DFT results

Formula  Space group  Case  Functional  Remark  Result  measured
Tl2SrXeS2(0001) surface  R-3m  -  band alignment in G0W0 (on r2SCAN's bands)  -  ionisation potential of the most stable crystal face from one-shot GW 5.57 eV; electron affinity χ at the G_0W_0 level 2.05 eV  -
CaHPO4  C2  -  PBEsol  -  density 2.99 g cm⁻³  CaHPO4 (monetite, P-1): density 2.929 g/cm³ (specific gravity)
NaVO2(OH)2  Fdd2  gap: HSE06, wavelength: 589, thickness: 500  r2SCAN  -  calculated EP at the smallest direct gap 0.14 eV  -
HgSb2O6  P-31m  -  optB86b-vdW  -  formation enthalpy -1.22 eV/atom  -
silicon (111) surface strained by +1% with hydrogen on two-thirds of its sites and bromine on the rest  -  -  Ours   (r2SCAN)  -  ionization potential (IP) 5.25 eV; electron affinity (EA) 4.56 eV  -
Na2PbF6  P42/mnm  -  r2SCAN+rVV10  -  maximum eigenvalue of the hole effective-mass tensor 8.28 m_e; energy separation to the next band at the valence band maximum 0.20 eV; smallest splitting between the lowest and next conduction bands near the conduction band minimum 0.44 eV; smallest separation ΔE_min to the next band for near-edge hole states 0.00 eV; energy separation between the CBM and the opposite-spin conduction band edge 0.00 eV; depth of the highest opposite-spin valence state below the valence band maximum 0.00 eV  -
BaCa4Te5  R-3m  -  HSE06  -  calculated Eg 2.10 eV  -
LiBa4Cu3O6  Im-3m  -  r2SCAN  -  density 5.57 g cm⁻³; energy of cohesion 4.74 eV/atom  -
LiCaAlF6 (LiCAF)  -  -  r2SCAN  -  formation enthalpy -3.87 eV/atom  -
Pt3P2  R-3m  (02-21) surface  r2SCAN  perhaps lowered by a distortion  surface energy σ 0.76 J/m^2  -
LiMgTa4O12  Pmmm  -  r2SCAN  -  formation enthalpy -2.91 eV/atom  -
Ba2YNbO6  Fm-3m  -  r2SCAN  -  formation enthalpy -3.40 eV/atom  -
H|Si4|CH3 at −2.5% strain with 13×10¹² electrons per cm²  -  -  r2SCAN  -  Stark shift of Eg -48 meV; voltage on the gate 2.03 V; t_CET 1.73 nm  -
CoAl3O6  P2  -  r2SCAN  -  rigidity modulus 166 GPa; modulus of elasticity 411 GPa  -
Hg recoil in GaSb under −1% strain  -  -  VASP (LDA)  -  threshold displacement energy 6.71 eV; knock-on threshold electron energy 431 keV; Frenkel energy 2.89 eV; barrier to recombination 0.169 eV  -
PbCdI3  P-3m1  -  HSE06  -  calculated Eg 2.48 eV  -
Ra5Sc4O11  I4/mmm  -  r2SCAN  -  cell volume per atom 17.2 A^3/atom  -
Ag2TaSbO6(01-15) surface  R-3  -  r2SCAN+rVV10  may be polar  surface energy σ 1.44 J/m^2  -
LiYTe2  I41/amd  -  HSE06  -  calculated minimum direct band gap 1.56 eV  -
Na3VO4  I-43m  -  r2SCAN  -  density 3.05 g cm⁻³; E_hull (compound itself excluded from the hull) 86 meV per atom; energy of cohesion 4.67 eV/atom  Na3VO4 (cubic): density 2.722 g/cm³
550 °C-annealed GaP with an AlP content of 40% and beryllium doping of 10^19.3 cm⁻³ (growth conditions: 1000 °C, anion share 0.5, 10^−1 bar hydrogen)  -  -  VASP (PBEsol with hybrid band edges)  -  log₁₀(p/cm⁻³) 18.48; log10 of the compensating charge density in e/cm³ 18.77; supersaturation expressed as a chemical potential difference -0.143 eV  -
LaN  I4mm  -  r2SCAN  -  area fraction of the dominant facet family in the Wulff shape 73 %; equilibrium crystal shape (ECS) flatness 1  -
ThCoSn  P-62m  -  r2SCAN+rVV10  -  cell volume per atom 20.8 A^3/atom  -
fluorite-type BaBr2  Fm-3m  -  r2SCAN+U ΔSCF, scaled to measurement  -  estimated energy of the first 4f–5d absorption band of Eu²⁺ 3.24 eV  -
Sr2AlH4I3  Pc  -  r2SCAN+rVV10  -  density 3.63 g cm⁻³; energy of cohesion 3.13 eV/atom  -
MgCu3  Pmmn  -  r2SCAN  -  formation enthalpy -0.04 eV/atom  -
NdIrGe2  Immm  -  PBEsol  -  cell volume per atom 19.4 A^3/atom  -
WC/2 nm HfO2/0.4 nm SiO2 gate stack (cap plane: 1 Sc, O plane: 3 N)  -  -  Tsu-Esaki tunnelling with the PBEsol/HSE06 barrier and PBEsol band mass  -  log₁₀ of the gate dielectric leakage -3.33 A/cm²  -
Na2Pd3Ge  R-3m  -  r2SCAN+rVV10  -  cell volume per atom 17.2 A^3/atom  -
Cs2Cu7Te2Se4  P4mm  -  r2SCAN  -  magnetic moment 0.00 μB per atom  -
In2TeO6  P321  -  r2SCAN+rVV10  -  formation enthalpy -1.65 eV/atom  -
GaAlSeS2  P-3m1  (0001) surface  r2SCAN+rVV10  -  ionization potential (semilocal DFT) 7.43 eV; electron affinity at the semilocal level 5.57 eV  -